{"compound": "bare Cu(111) versus amorphous Al2O3 with 7.2 OH per nm²", "system": "initial uptake of (cyclopentadienyl)trimethoxohafnium with no inhibitor, precursor at 10 Pa", "method": "transition-state theory on r2SCAN+rVV10 (no better than guessing on published processes)", "remark": "this method missed its lab check on sticking probabilities; first steps on ideal surfaces, not a film's selectivity; one patch of a glass that a learned potential made; the slab has a lower form; this approach missed its lab check on selectivity", "log10 of the ratio of the uptake rate on Cu(111) to that on Al2O3 at 150 °C": -1.2}